Simulation summary

r2SCAN+U run on F3Fe [R32] finished: mass per unit volume = 3.90 g/cm³, energy relative to competing phases = 12 meV per atom [expt.: F3Fe (D0_12, R-3c): density 3.52 g/cm³]